Simulation summary

Within r2SCAN + defect scattering theory, N at a vacancy of Au near Au on Al's site in monoclinic AlAu (P2_1/m) (replacing one 2e Al atom whose nearest neighbor is Au at 2.59 Å, cell with β = 92°) (remark: not checked against measurements; may depend on the cell's size; probably only metastable against splitting into two defects) is found to have a residual resistivity in the dilute limit (averaged over directions) of 34.0 μΩ cm per at.%, a residual resistivity in the dilute limit (along a) of 55.5 μΩ cm per at.%, a residual resistivity in the dilute limit (along b) of 28.8 μΩ cm per at.% and a residual resistivity in the dilute limit (along c) of 17.8 μΩ cm per at.%.